First-principles data

An O atom (bonded to 3 In and 1 Zn at 1.96 to 2.30 Å) in amorphous InGaZnO4 of low density (5.53 g/cm³) (defect-free, quenched sample 2) was studied in LAK on r2SCAN geometries (remark: such values missed their lab check; a learned potential made the glass), where its electric quadrupole coupling constant C_Q of the O-17 nucleus equals -1.57 MHz.